Computed values

Within DFT-HSE06, Al5GaN5As [P1] is found to have a formation energy of -1.0 eV per atom.
Within PET-OMat-S (machine-learned potential), KRbCd2Rh2Cl12 [C2] is found to have a formation energy of -1.3 eV per atom.
Ni3AuZn [C2/c] was studied in DFT-HSE06, where its formation energy equals 0.0 eV per atom.
Within DFT-r2SCAN, the Ni-Pt compound NiPt2 [Cmmm] is found to have a formation energy of -0.1 eV per atom.
Nb2Mo2Cr6CoNi [P2/m] was studied in DFT-PBEsol, where its formation energy equals 0.0 eV per atom.
the Zr-Ni compound ZrNi8 [I4/mmm] (FM ordering) was studied in DFT-PBEsol, where its formation energy equals -0.2 eV per atom.
Within r2SCAN-L, Pb3CGe2 [P-4m2] (remark: doubtful: it includes the strain energy of another functional's geometry) is found to have a formation energy of 0.7 eV per atom.
the Al-Pb compound Al8Pb [I4/mmm] was studied in PBEsol+D3(BJ), where its formation energy equals 0.1 eV per atom.
Within DFT-HSE06, 2H-YCuO2 [P63/mmc] is found to have a formation energy of -2.6 eV per atom.
the Ba-Sr-Mg-Ag compound BaSrMg2Ag2 [Cmcm] was studied in PET-MAD-S 1.6 (machine-learned potential), where its formation energy equals -0.2 eV per atom.
Within DFT-HSE06, Na2HCl [P4/mmm] is found to have a formation energy of -1.0 eV per atom.
Within DFT (LDA), CaAsP2 [P-1] (remark: doubtful: it includes the strain energy of another functional's geometry) is found to have a formation energy of -0.6 eV per atom.
Within PET-OMat-S (machine-learned potential), Pb5ZnSe6 (lead zinc selenide) [C2/m] is found to have a formation energy of -0.5 eV per atom.
Ga2Si2O7 [C2/m] was studied in PBEsol+D3(BJ) (remark: doubtful: it includes the strain energy of another functional's geometry), where its formation energy equals -2.4 eV per atom.
FeMnS3 (iron manganese sulfide) [P21/m] was studied in DFT (LDA) (remark: doubtful: it includes the strain energy of another functional's geometry), where its formation energy equals -0.7 eV per atom.
YAgO3 (yttrium silver oxide) [R-3c] was studied in MS-B86bl, where its formation energy equals -1.5 eV per atom.
COTe [R3m] was studied in SevenNet-l3i5+D3(BJ) (machine-learned potential), where its formation energy equals 0.0 eV per atom.
Within DFT-r2SCAN, MgZn3SeSTe2 [Cm] is found to have a formation energy of -0.9 eV per atom.
the Mn-Fe-Pt-Pd compound MnFePtPd [Imm2] was studied in MACE-MPA-0 (machine-learned potential), where its formation energy equals -0.2 eV per atom.
SrMoS4 [I41/amd] was studied in DFT-PBEsol, where its formation energy equals -1.0 eV per atom.
VPO5 (vanadium oxyphosphate) [C2/c] was studied in DFT-r2SCAN, where its formation energy equals -2.4 eV per atom. When VPO5 (phase not stated) is measured, the formation enthalpy is -1658.5 kJ/mol (298 K).
the Hf-Zr-Zn compound HfZr2Zn3 [I4/mmm] (I4/mmm ordering, 67% unlike pairs) was studied in PET-OMAD-S (machine-learned potential), where its formation energy equals -0.3 eV per atom.
Al5Sb3As2 [C2] was studied in DFT (LDA), where its formation energy equals -0.3 eV per atom.
Within rev-vdW-DF2, C5H3Cl2HgI2N [C2/c] (remark: doubtful: it includes the strain energy of another functional's geometry) is found to have a formation energy of -0.2 eV per atom.